Calculated properties

When AgCu2Se2 (P-3m1) is calculated with r²SCAN+rVV10, the hyperbolic bandwidth is 1.26 eV and the mean ε2 over 800–2500 nm (interband only, no Drude term) is 9.4.